Computed values

Q: What does PBEsol give for rhombohedral PbSrNF [R3m]?
A: The hole effective mass mh* harmonically averaged over directions is 1.835 mₑ.

Task: estimate the LDA result for triclinic YScIn2N4 [P1] (remark: doubtful).
Answer: hole effective mass mh* harmonically averaged over directions 0.630 mₑ

Q: What does r2SCAN give for an ultrathin sheet of ordered ZrS1.5Se0.5 (+0.8% biaxial strain in its plane) (remark: doubtful)?
A: The hole effective mass mh* harmonically averaged over directions is 1.303 mₑ.

Task: estimate the PBE result for cubic ordered Ba0.5Sr0.5TiO3 [Fm-3m] (remark: doubtful).
Answer: hole effective mass mh* harmonically averaged over directions 1.163 mₑ

Q: What does TPSS give for monoclinic ordered Al0.5Ga1.5O3 [Cm] (-1% biaxial strain in the (010) plane) (remark: doubtful)?
A: The hole effective mass mh* harmonically averaged over directions is 3.089 mₑ.

Task: estimate the mBJ result for HfZrO4 [P4/mmm] (at 4 GPa) (remark: doubtful).
Answer: hole effective mass mh* harmonically averaged over directions 0.773 mₑ

Q: What does PBE give for monoclinic Ti3SiO8 [P2/m]?
A: The hole effective mass mh* harmonically averaged over directions is 2.045 mₑ.

Q: What does r2SCAN give for BaAl2B2O7 [R32] (+3% biaxial strain in the (0001) plane) (remark: doubtful)?
A: The hole effective mass mh* harmonically averaged over directions is 7.332 mₑ.

Task: estimate the optB88-vdW result for trigonal Mg2Cd4Se3Te3 [P3m1].
Answer: hole effective mass mh* harmonically averaged over directions 0.265 mₑ

Q: What does WC give for Sc5InN6 [P2/m] (+2.4% biaxial strain in the (001) plane, other dimensions held)?
A: The hole effective mass mh* harmonically averaged over directions is 0.418 mₑ.

Task: estimate the r2SCAN result for ThTi2O6 [C2/c] (+0.5% uniaxial strain along [010]) (remark: doubtful).
Answer: hole effective mass mh* harmonically averaged over directions 2.374 mₑ

Q: What does PBEsol give for cubic Cs2RbBiF6 [Fm-3m]?
A: The hole effective mass mh* harmonically averaged over directions is 1.440 mₑ.

Q: What does LDA give for Ga5P4As [R3m]?
A: The hole effective mass mh* harmonically averaged over directions is 0.197 mₑ.

Q: What does LDA give for monoclinic ordered Sn0.5Ge0.25Si0.25O2 [Pm] (-0.75% biaxial strain in the (001) plane)?
A: The hole effective mass mh* harmonically averaged over directions is 1.621 mₑ.

Task: estimate the rev-vdW-DF2 result for rhombohedral CsBiF4 [R-3m].
Answer: hole effective mass mh* harmonically averaged over directions 2.033 mₑ

Task: estimate the PBE result for tetragonal ZnIn2S4 [I-4].
Answer: hole effective mass mh* harmonically averaged over directions 0.460 mₑ

Task: estimate the optB88-vdW result for LaOI [P4/nmm].
Answer: hole effective mass mh* harmonically averaged over directions 0.695 mₑ

Q: What does LDA give for rutile SnO2 [P42/mnm] (+0.75% biaxial strain in the (110) plane)?
A: The hole effective mass mh* harmonically averaged over directions is 1.393 mₑ, the strain energy is 2.193 meV atom⁻¹ and the mean biaxial stress (tension positive) is 3.767 GPa.

Q: What does LAK give for Ba2YNbO6 [Fm-3m] (-2% biaxial strain in the (111) plane)?
A: The hole effective mass mh* harmonically averaged over directions is 1.502 mₑ, the strain energy is 10.74 meV atom⁻¹ and the mean biaxial stress (tension positive) is -5.392 GPa.

Q: What does mBJ give for monoclinic ordered In0.75Al0.25N [Pm] (+2% uniaxial strain along [100], other dimensions held)?
A: The hole effective mass mh* harmonically averaged over directions is 0.450 mₑ.

Task: estimate the PBEsol result for monoclinic Zn6S2SeTe3 [Cm].
Answer: hole effective mass mh* harmonically averaged over directions 0.271 mₑ

Q: What does LDA give for monoclinic ordered Ta0.5Nb0.5N [C2] (-2.4% uniaxial strain along [100])?
A: The hole effective mass mh* harmonically averaged over directions is 0.766 mₑ.

Task: estimate the PBE+D3(BJ) result for trigonal ordered In0.75Ga0.25Te0.5Se0.5 [P3m1] (-1% uniaxial strain along [1-100]).
Answer: hole effective mass mh* harmonically averaged over directions 0.101 mₑ, strain energy 0.622 meV atom⁻¹ and tension-positive uniaxial stress -0.557 GPa

Q: What does GLLB-SC give for an ultrathin sheet of ordered Zn0.5Cd0.5PS3 (+2% biaxial strain in its plane)?
A: The hole effective mass mh* harmonically averaged over directions is 0.829 mₑ.